At the r2SCAN ΔSCF on r2SCAN+rVV10 geometries level, a W atom (bonded to 2 O and 2 Cl, and to O of the surface) of intact adsorbed WO2Cl2 on α-cristobalite SiO2(101) with 4.9 single silanols per nm² (coverage 0.61 per nm²) (remark: not checked against measurements; less sure for a transition metal in a compound) shows a core-level W 4f7/2 binding-energy shift (relative to W bonded to 2 O and 2 Cl in gaseous WO2Cl2) of -0.67 eV, an initial-state part of the W 4f7/2 shift (relative to W bonded to 2 O and 2 Cl in gaseous WO2Cl2) of 0.17 eV and a final-state (screening) part of the W 4f7/2 shift (relative to W bonded to 2 O and 2 Cl in gaseous WO2Cl2) of -0.84 eV.